First-principles data

At the r²SCAN level, intermetallic LaYAlGa (I-4m2, #119) shows a ρ_calc of 5.359 g/cc, a mean nearest-neighbour distance of 3.196 Å, a mean Al–neighbor distance (8 nearest neighbors) of 3.196 Å and a mean Ga–neighbor distance (8 nearest neighbors) of 3.196 Å.

According to r²SCAN, ZrTiGe (P-62m) has a ρ_calc of 6.273 g/cc, a mean nearest-neighbour distance of 2.744 Å, a lattice parameter a of 7.309 Å, a lattice parameter c of 3.634 Å, a mean Zr–neighbor distance (11 nearest neighbors) of 2.984 Å and a mean Ti–neighbor distance (11 nearest neighbors) of 3.014 Å.

At the PBEsol level, Sc4Hf4Co3IrCu4 (P-43m, #215) shows a ρ_calc of 9.964 g/cc, a mean nearest-neighbour distance of 2.723 Å, a lattice parameter a of 6.323 Å, a mean Ir–neighbor distance (8 nearest neighbors) of 2.767 Å and a mean Co–neighbor distance (8 nearest neighbors) of 2.729 Å.

According to r²SCAN, Tc2PdPtO8 (P-1) has a ρ_calc of 7.920 g/cc, a mean nearest-neighbour distance of 1.932 Å, a lattice parameter a of 4.558 Å, a cell parameter along the b axis of 5.549 Å, a lattice parameter c of 5.550 Å and a mean Pd–neighbor distance (6 nearest neighbors) of 2.096 Å.

According to r²SCAN, intermetallic HfTiCrIr (I4/mmm, #139) (remark: doubtful) has a ρ_calc of 12.38 g/cc, a mean nearest-neighbour distance of 2.724 Å, a lattice parameter a of 4.442 Å, a lattice parameter c of 12.80 Å, a mean Hf–neighbor distance (14 nearest neighbors) of 2.920 Å and a mean Ti–neighbor distance (14 nearest neighbors) of 2.917 Å.

At the r²SCAN level, intermetallic Ta4NbW3Ir2 (Amm2, #38) shows a ρ_calc of 17.57 g/cc, a mean nearest-neighbour distance of 2.751 Å, a lattice parameter a of 4.579 Å, a cell parameter along the b axis of 4.581 Å, a lattice parameter c of 15.79 Å and a mean W–neighbor distance (14 nearest neighbors) of 2.968 Å.

At the r²SCAN level, intermetallic LuScNiGa (I4/mmm, #139) shows a ρ_calc of 7.894 g/cc, a mean nearest-neighbour distance of 2.831 Å, a lattice parameter a of 4.650 Å, a lattice parameter c of 13.55 Å, a mean Sc–neighbor distance (14 nearest neighbors) of 3.064 Å and a mean Lu–neighbor distance (14 nearest neighbors) of 3.074 Å.

At the r²SCAN level, Pb6Sn2Te3S5 (Cm) shows a ρ_calc of 6.949 g/cc, a mean nearest-neighbour distance of 2.827 Å, a lattice parameter a of 26.99 Å, a cell parameter along the b axis of 4.352 Å, a lattice parameter c of 8.285 Å and a cell angle beta (conventional cell) of 96.26 °.

According to PBEsol, CsRbNaYCl6 (F-43m, #216) has a ρ_calc of 3.022 g/cc, a mean nearest-neighbour distance of 2.840 Å, a lattice parameter a of 10.61 Å, a mean Cs–neighbor distance (12 nearest neighbors) of 3.751 Å and a mean Rb–neighbor distance (12 nearest neighbors) of 3.751 Å.

According to HSE06, La2Se3S (Imm2, #44) has a ρ_calc of 5.234 g/cc, a mean nearest-neighbour distance of 2.699 Å, a lattice parameter a of 4.294 Å, a cell parameter along the b axis of 13.76 Å, a lattice parameter c of 5.873 Å and a mean shortest distance from Se to any other atom of 2.699 Å.

According to HSE06, In2AlP2As (P1) has a ρ_calc of 4.435 g/cc, a mean nearest-neighbour distance of 2.448 Å and a mean Al–neighbor distance (4 nearest neighbors) of 2.411 Å.

At the r²SCAN level, Ir3TeS (R3, #146) shows a ρ_calc of 13.64 g/cc, a mean nearest-neighbour distance of 2.433 Å, a mean Te–neighbor distance (6 nearest neighbors) of 2.631 Å and a mean S–neighbor distance (6 nearest neighbors) of 2.430 Å.